{"formula": "clean h-La₂O₃(0001) surface", "case": "B atom (in B2H6; bonded to 3 H, and to O of the surface) of reacted B2H6 (rearranged), at a coverage of 0.83/nm²", "xc": "r2SCAN on r2SCAN+rVV10 geometries", "remark": "other products may be lower; a little less sure, as it converged slowly", "Bader charge on B in the core-hole state, including the charge of the hole [e]": 0.60, "increase in the adsorbate's Bader electron population with the core hole (an overestimate of the charge transfer)": 0.49}
{"formula": "orthorhombic TiSi₂", "sg": "Cmcm", "case": "B hopping between interstitial positions, B kick-out mechanism on the Si sublattice, rate-limiting saddle for three-dimensional diffusion, 3 Si and 1 Ti around B, host Si relaxed off-site", "xc": "r2SCAN", "net Bader charge of boron [e]": -1.62, "boron atomic volume V from Bader partitioning [Å³]": 12.8}
{"formula": "c-BN", "case": "Mg-vacancy pair (Mg(B)–Vac(N)), charge -2, atom: B with 1 N at 1.55 Å, 2 B at 1.86 to 1.87 Å and 1 Mg at 2.03 Å, 1.0 Å from the defect", "xc": "r2SCAN", "remark": "the ground state's spin is unsure", "ground-state q_Bader(B) [e]": 0.68, "defect-induced change in the Bader charge on boron [e]": -1.51}
{"formula": "beta-Si₃N₄ (101̄0) (clean surface)", "case": "B atom (bonded to 3 Cl, and to N of the surface) of intact adsorbed BCl3, at a coverage of 0.76/nm²", "xc": "r2SCAN on r2SCAN+rVV10 geometries", "remark": "at best metastable, as a reacted form is lower; a bond of the surface opens; less sure, as electrons probably drifted into a level that the hole pulls down", "Bader charge on B in the core-hole state, including the charge of the hole [e]": 0.70, "increase in the adsorbate's Bader electron population with the core hole (an overestimate of the charge transfer)": 0.77}
{"formula": "4H-SiC", "sg": "P6₃mc", "case": "B-S pair (B(C)–S(C)), 4H polytype, charge +1, on the C site with 4 Si at 1.89 Å and the C site with 4 Si at 1.88 to 1.90 Å, atom: B with 4 Si at 1.87 to 1.92 Å, part of the defect", "xc": "r2SCAN", "ground-state q_Bader(B) [e]": -2.61}
{"formula": "excess boron atom in a-Ti₃₅Si₂₂N₄₃", "case": "in one cell, at the most stable site, with nearby atoms N 1.46, Ti 2.08, Ti 2.37, Ti 2.47 Å away", "xc": "r2SCAN", "remark": "a most stable site has a host atom moved to another place, and a lower one may have been missed; a learned potential made the glass", "QTAIM charge on B [e]": -0.07, "approximate V̄_B per atom [Å³]": 5.9, "change in net moment of the cell on inserting boron [μB]": 1.01, "largest displacement of any host atom (here N) [Å]": 1.52}
{"formula": "hexagonal MoP", "sg": "P6̄m2", "case": "interstitial B atom, ground-state configuration, B adjacent to 3 P and 6 Mo", "xc": "r2SCAN", "net Bader charge of boron [e]": -0.24, "boron atomic volume V from Bader partitioning [Å³]": 7.2}
{"formula": "SiO₂ (amorphous, 4.1 surface OH per nm²)", "case": "B atom (in BHO; bonded to O, and to 2 O of the surface) of the adsorbed product of the step O-H* + O-B(OH)2* → (O)2B(OH)* + H2O (earlier: BCl3 binds at O-H and loses Cl as HCl, then H2O replaces the grafted group's Cl with OH, releasing HCl (twice)), at a coverage of 0.69/nm²", "xc": "r2SCAN on r2SCAN+rVV10 geometries", "remark": "one small patch, and a learned potential made the glass; the surface is metastable, as it has a lower form; the product may have lower forms", "ground-state partial charge on B from Bader analysis [e]": 2.38, "Bader charge on B in the core-hole state, including the charge of the hole [e]": 2.14, "increase in the adsorbate's Bader electron population with the core hole (an overestimate of the charge transfer)": 0.84}
{"formula": "excess boron atom in a-TaN", "case": "in one cell, at the highest saddle of the easiest endless path, with nearby atoms N 2.02, N 2.09, Ta 2.14, Ta 2.20, Ta 2.21, Ta 2.36, Ta 2.43 Å away", "xc": "r2SCAN", "remark": "a learned potential made the glass", "QTAIM charge on B [e]": -0.75, "approximate V̄_B per atom [Å³]": 6.8, "largest displacement of any host atom (here Ta) [Å]": 0.89}
{"formula": "α-Al₂O₃ with a hydroxylated (0001) facet carrying terminal OH at 5.1 nm⁻² and bridged OH at 5.1 nm⁻²", "case": "B atom (in BCl2; bonded to 2 Cl, and to 2 O of the surface) of reacted BCl3 (split into BCl2 (on O) and Cl (on Al)), at a coverage of 0.73/nm²", "xc": "r2SCAN on r2SCAN+rVV10 geometries", "remark": "other products may be lower", "ground-state partial charge on B from Bader analysis [e]": 2.23, "Bader charge on B in the core-hole state, including the charge of the hole [e]": 1.24, "increase in the adsorbate's Bader electron population with the core hole (an overestimate of the charge transfer)": 0.67}
{"formula": "orthorhombic MoN", "sg": "Pnma", "case": "interstitial B atom, a further low-energy position, kick-out configuration with B in place of N and host N off its regular sites, B neighboring 6 Mo and lying 0.07 Å off the closest ideal N site", "xc": "r2SCAN", "net Bader charge of boron [e]": -0.88, "boron atomic volume V from Bader partitioning [Å³]": 8.7}
{"formula": "Ti2CN", "sg": "I41/amd", "case": "B migration by the interstitial mechanism, at the highest saddle for diffusion in three dimensions, B next to 1 N and 1 C", "xc": "r2SCAN", "net Bader charge of boron [e]": 1.33, "boron atomic volume V from Bader partitioning [Å³]": 3.5}